Computed values

H-covered Si₀.₅Ge₀.₅(001)-(2×1) under −2.0% epitaxial strain, commensurate with Si, reaction SiH2(g) + H* → SiH3* (insertion in a surface bond) at a surface Si atom, 2.36 nm² cell by HSE06-D3(BJ)//r²SCAN+rVV10 (remark: not checked against measurements; a structure isn't fully relaxed; one random arrangement of the alloy) => energy of reaction, from isolated reactants to product -3.05 eV
amorphous InGaZnO4 (cooled at 3 K/ps), O atom (bonded to 2 In and 2 Zn; 3.09 Å from the defect) at an O vacancy holding one H (charge -1; as H on metal; the missing O was bonded to 2 In and 1 Ga; nearest metals Ga at 1.5 Å, In at 1.8 Å, In at 2.3 Å, Zn at 3.1 Å and Zn at 3.2 Å) by LAK on r²SCAN geometries (remark: such values missed their lab check; a learned potential made the glass; it may ionize in a larger cell; metals trap two of the electrons, and in HSE06 such forms are almost never as stable as charge +1) => C_Q(¹⁷O) 2.24 MHz
Al2Lu (Fd-3m), Al vacancy by r²SCAN + dilute-defect thermodynamics with r²SCAN vibrations (remark: this method missed its lab check on diffusion in compounds) => log₁₀ of the thermal-equilibrium defect concentration per lattice site at 400 °C at exact stoichiometry -11.9, log10 of the equilibrium defect concentration per lattice site at 400 °C with 0.2 at.% excess Al -14.9, log10 of the equilibrium defect concentration per lattice site at 400 °C with 0.2 at.% excess Lu -8.9
4H-SiC (P63mc), B on C's site next to interstitial O, in its lowest form at each charge by HSE06 (remark: not checked against measurements) => change in defect formation energy at -1.5% volumetric strain under hydrostatic deformation, charge state -1, Fermi level at the VBM 312 meV, change in defect formation energy at +1.5% volumetric strain under hydrostatic deformation, charge state -1, Fermi level at the VBM -307 meV, strain-induced shift in formation energy under -2% in-plane biaxial strain on (001), q = -1, EF = E_VBM 857 meV, strain-induced shift in formation energy under +2% in-plane biaxial strain on (001), q = -1, EF = E_VBM -1007 meV, strain-induced shift in formation energy for the lowest-energy defect orientation, uniaxial stress along [100], -1% strain, q = -1, EF = E_VBM -1 meV, strain-induced shift in formation energy for the lowest-energy defect orientation, uniaxial stress along [100], +1% strain, q = -1, EF = E_VBM -278 meV
Pd2Si (P-62m) by r²SCAN => formation energy -0.69 eV per atom [experiment: formation enthalpy -240.2 kJ/mol]
Cl loss from SiCl₄* to give SiCl₃* and Cl* on the Si-terminated (111) facet of C54-type TiSi₂ already carrying 8.8 Si adatoms per nm², 1.36 nm² cell by r²SCAN+rVV10//rev-vdW-DF2 (remark: not checked against measurements) => reaction energy at infinite separation of the adsorbed species -0.69 eV
polar orthorhombic (Pca21) Hf₀.₅Zr₀.₅O₂ with Ga on 12.5% of the cation sites and Nb on 12.5% of the cation sites, stress-free, one quasi-random Hf12Zr12Ga4Nb4O64 cell, single domain, axis 1 the long one and 3 along the polarization as counted from fluorite by LDA (remark: not checked against measurements) => stiffness tensor element c44 73 GPa, stiffness tensor element c55 73 GPa, stiffness tensor element c66 109 GPa
Cl₂ adsorbed on H-terminated Si(110), with one H on each top Si atom, coverage 0.80 per nm², reacted: split into 2 × Cl (on Si), 1 Cl-Cl bond opened by r²SCAN+rVV10 (remark: not checked against measurements; other products may be lower) => adsorption energy with surface reaction, referenced to the gas-phase molecule (exothermic negative) -3.23 eV
gaseous ZnF(NH2), name: amidofluorozinc by ωB97M-V//ωB97X-D3(BJ) => nitrogen 2p content of the orbital vacated by vertical electron removal 91 %, r_rms (ionized orbital, vertical ionization) 1.2 Å
gas-phase reaction SiH3CH3 → SiHCH3 + H2 by ωB97M-V//PBE0-D3(BJ) in PySCF (remark: not checked against measurements) => reaction enthalpy at 298 K 233.7 kJ/mol
hydroxylated (1̄11) surface of monoclinic HfO₂ with 2.3 terminal and 2.3 bridging OH groups per nm², Hf atom (in C12H15HfO; bonded to O and 10 C, and to O of the surface) of the adsorbed product of the step O-Hf(MeCp)2(OMe)* + H2O → O-Hf(MeCp)2(OH)* + MeOH (earlier: Hf(MeCp)2Me(OMe) binds at O-H and loses Me as CH4), coverage 0.76 per nm² by r²SCAN ΔSCF on r²SCAN+rVV10 geometries (remark: not checked against measurements; the product may have lower forms; less sure for a transition metal in a compound) => core-level Hf 4f7/2 binding-energy shift (relative to Hf bonded to O and 11 C in gaseous Hf(MeCp)2Me(OMe)) 0.47 eV, initial-state part of the Hf 4f7/2 shift (relative to Hf bonded to O and 11 C in gaseous Hf(MeCp)2Me(OMe)) 1.35 eV, final-state (screening) part of the Hf 4f7/2 shift (relative to Hf bonded to O and 11 C in gaseous Hf(MeCp)2Me(OMe)) -0.88 eV
H₃O⁺-mediated Ga–As bond hydrolysis in Ga(OH)₂(H₂O)–AsH₂ (GaAs cluster model) in aqueous solution, 3 further explicit waters, etchant at 1 mol/L, hydrolysis by r²SCAN-D4/SMD//B3LYP-D4 (remark: this method missed its lab check; the change with temperature is unreliable; the metal has fewer neighbors than in many solids, so may react far more easily than its film; the metal may hold too few waters; ωB97M-V's barriers on metals are below measured ones) => log10 of the Eyring rate constant per bond (s⁻¹) at 80 °C and 1 M etchant 3.9, log10 of the Eyring rate constant per bond (s⁻¹) at 160 °C and 1 M etchant 4.0